First-principles data

tetragonal Al2 As2 Ga1 P1 (space group I4̄m2, tetragonal) / DFT (LDA) / hole mass (harmonic mean over directions): 0.223 m_e
rhombohedral Ba1 Pb1 Te2 (space group R3̄m, rhombohedral) / DFT-PBEsol / hole mass (harmonic mean over directions): 0.347 m_e / shear modulus (Hill average): 19.71 GPa / Young's modulus (Hill average): 50.39 GPa / elastic constant C11: 62.10 GPa / elastic constant C12: 18.46 GPa
tetragonal Mg1 Se2 Zn1 (space group I4̄2d, tetragonal) / mTASK / hole mass (harmonic mean over directions): 0.526 m_e
monoclinic Ra1 S2 (space group C2/c, monoclinic) / HISS (remark: doubtful) / hole mass (harmonic mean over directions): 1.556 m_e